Ga5As4Sb in Cm (+1.5% uniaxial strain along [010]) was studied in PBEsol, where its energy relative to the unstrained structure equals 1.674 meV/atom and its applied uniaxial stress (σ > 0 for tension) equals 1.492 GPa.
Within PET-OMat-S (machine-learned potential), ordered Sn0.5Ge0.5 in P3m1 is found to have a volume of 30.3 Å³ per atom.
Ge4 Ta1 V1 in Pmc2_1 was studied in PET-OMat-S (machine-learned potential), where its softest optical mode frequency at q = 0 (negative if unstable) equals 77.70 cm-1.
Cu1 N2 Si1 in P-6m2 was studied in LDA, where its E_f equals -0.02 eV/atom.